DFT results

Task: estimate the r²SCAN+rVV10 result for GaIr₃Se₅ (Pmn2₁).
Answer: incompressibility 145 GPa